DFT results

- cleavage of one H atom from adsorbed SiH3CH3 to form SiH2CH3* and H* on the Sc/Si termination of ScSi(010) (axes chosen so that c < a < b): r2SCAN+rVV10//rev-vdW-DF2 (remark: not checked against measurements; the program warned about an electronic state) ΔE of reaction with adsorbates at infinite separation -0.18 eV
- the aqueous cleavage of the Si-O bond of Si(OH)3-OCH3 (a cluster model of deposited SiO2) by HF with H3O⁺, 3 further explicit waters, etchant at 1 mol/L, its parts already together, associative path: ωB97M-V/C-PCM//B3LYP-D4 (remark: this method missed its lab check) ΔGRC relative to isolated reactants (T = 25 °C) 23.6 kJ mol⁻¹, G(TS1) − ΣG(isolated reactants) at 25 °C (Si–F bond formation and 3 H transfers) 61.9 kJ mol⁻¹, Gibbs free energy of the intermediate (adduct) relative to the separated reactants at 25 °C 8.1 kJ mol⁻¹, free energy of the second transition state (Si–O bond breaking) relative to the isolated reactants at 25 °C 8.4 kJ mol⁻¹, relative Gibbs energy of the post-reaction complex (25 °C, separated reactants as zero) -12.2 kJ mol⁻¹
- the reactant complex of the gas-phase reaction Al(CH3CH(CH3)O)(CH3)2 + Si(OH)(OSiH3)3 → Al(OSi(OSiH3)3)(CH3)2 + CH3CH(CH3)OH, singlet; second reactant: a molecular model of a lone silanol; surface modeled: silica: ωB97X-D3(BJ) distance between the H and O atoms that become bonded in the reaction 1.86 Å, H-O MBO (bond formed on reaction) 0.06
- gaseous pentaethoxotantalum (Ta(OEt)5), Ta atom (bonded to 5 O), isolated molecule: r2SCAN on r2SCAN+rVV10 geometries Bader atomic charge q(Ta) in the electronic ground state 2.86 e, Bader charge on core-ionised Ta, counting the hole's positive charge 2.72 e
- methylated a-SiO2 representing SiOCH, with surface densities of 2.8 nm⁻² for Si-CH3 and 1.4 nm⁻² for OH, reaction O-H* + SiMe3(NMe2) → O-SiMe3* + HNMe2 (SiMe3(NMe2) = (dimethylamino)trimethylsilane), lateral cell area 1.45 nm², under 10 Pa of gas: transition-state theory on HSE06-D3(BJ)//r2SCAN+rVV10 (remark: r2SCAN+rVV10 missed its lab check on sticking probabilities; one patch of a glass that a learned potential made; the slab may have a lower form) activation energy for reaction out of the adsorbed state from the Arrhenius equation at 250 °C 0.64 eV, log10 of the rate constant from the adsorbed state in s⁻¹ at 250 °C 5.7, log kb (base 10, backward reaction, s⁻¹) at 250 °C -1.3, base-10 logarithm of the reactive sticking coefficient, 250 °C -4.9
- a-In-Ga-Zn-O (In:Ga:Zn = 3:2:1) containing an H_i defect, independent structural model 8 with 174 atoms: DD-PBE0 (remark: a learned potential made the glass; not checked against measurements) thermodynamic transition level (+1/-1) below EC (most favorable site per charge state, only hydride configurations at q = -1) -0.33 eV, (+1/-1) charge transition level below the conduction band minimum, between the most stable site of each charge state -0.13 eV
- Zr3In (Pm-3m), r2SCAN structure: LAK + Boltzmann transport with a constant mean free path (remark: the same calculation in r2SCAN missed its lab check) ordinary low-field Hall coefficient RH at 295 K (negative for electrons) 3.69 ×10⁻¹⁰ m³/C
- gas-phase dissociative electron attachment e⁻ + SiH3(iPr) → SiH2(iPr) + H⁻: CCSD(T)//ωB97X-D3(BJ) (remark: not checked against measurements) 0 K thermochemical threshold energy 3.21 eV